Calculations on Ge-doped m-Hf<sub>0.5</sub>Zr<sub>0.5</sub>O<sub>2</sub> (space group P21/c), 6.25 cat.% Ge, with uncompensated O vacancies at 3.12% of O sites (relaxed lattice parameters and positions (zero stress), one Hf<sub>15</sub>Zr<sub>15</sub>Ge<sub>2</sub>O<sub>62</sub> SQS, no configurational averaging) with r²SCAN+rVV10 yield an effective coordination number of Ge of 3.0, an average bond length l<sub>av</sub> of Ge of 1.970 Å, an effective coordination number of Hf of 6.6, an average bond length l<sub>av</sub> of Hf of 2.123 Å, an effective coordination number of Zr of 6.6 and an average bond length l<sub>av</sub> of Zr of 2.132 Å.
With r²SCAN+rVV10, we obtain for Ge-substituted Pca2₁ ZrO<sub>2</sub>, 6.25% of cation sites ((001) growth plane, +1% biaxial strain, disorder represented by a single quasi-random Zr<sub>30</sub>Ge<sub>2</sub>O<sub>64</sub> supercell) an effective coordination number of Ge of 5.4, an average bond length l<sub>av</sub> of Ge of 1.910 Å, an effective coordination number of Zr of 6.4, an average bond length l<sub>av</sub> of Zr of 2.138 Å, an effective coordination number of O of 3.1 and an average bond length l<sub>av</sub> of O of 2.117 Å.